DFT results

* tetragonal Ba2HfNbO5N (space group #99): DFT-HSE06 net magnetization 0.00 μ_B/atom
* hexagonal Sr2Tl (space group #189), (10-10) surface plane: DFT-r2SCAN E_surf 0.48 J/m2